AgAuSe in Cc, No. 9 | r²SCAN+rVV10 | distance to the next valence band 0.41 eV
MgInBr3 in Pnma | r²SCAN+rVV10 | bulk over shear modulus 1.77 | longitudinal sound speed 2.88 km/s | transverse sound speed 1.63 km/s | mean sound speed 1.82 km/s | Debye temperature 178 K | minimum lattice thermal conductivity 0.37 W/(m K)
Fe22ZnC6 in Fm-3m, No. 225 | r²SCAN | energy of formation 0.10 eV/atom
Na2InNpCl8 in P-1 | r²SCAN+rVV10 | site moments (Np) 3.66 μB
Mg4Au2Sn in R-3m | r²SCAN | nearest neighbours (Mg–Au) 2.69 Å | nearest neighbours (Mg–Sn) 2.98 Å
Mg3Al13 in Amm2 | r²SCAN | reflectance (450 nm) 89 % | reflectance (550 nm) 88 % | reflectance (633 nm) 85 % | reflectance (650 nm) 84 %
Tl3NiMn2F9 in P-3m1 | r²SCAN+U | energy above hull 0.0 meV/atom | density 7.18 g/cm³ | formation energy with spin-orbit coupling -2.411 eV/atom
La4ScZn5 in P4/mmm, No. 123 | r²SCAN | magnetisation 0.034 T | spin polarisation at Fermi level 5 %